Calculated properties

| Formula | Case | Theory | Remark | Lower bound on log10 of the ratio of uptake rates, W(110) to SiO₂, at 150 °C | Lower bound on log10 of the ratio of uptake rates, W(110) to SiO₂, at 250 °C | Upper limit of the log10 uptake-rate ratio W(110)/SiO₂ at 150 °C | Upper limit of the log10 uptake-rate ratio W(110)/SiO₂ at 250 °C |
|---|---|---|---|---|---|---|---|
| bare W(110) versus amorphous SiO2 with 4.1 OH per nm² | initial uptake of tris(dimethylamino)silane after the inhibitor (dimethylamino)trimethylsilane (100 Pa; a full layer wherever it stays), precursor at 10 Pa | transition-state theory on optB88-vdW//r2SCAN+rVV10 (no better than guessing on published processes) | r2SCAN+rVV10 missed its lab check on sticking probabilities; first steps on ideal surfaces, not a film's selectivity; one patch of a glass that a learned potential made; the limits are for a further step that takes 1 s or no time; the slab has a lower form; this approach missed its lab check on selectivity; uptake on SiO2 is rough; uptake on W(110) may be too high | -5.0 | -6.6 | 4.5 | 3.5 |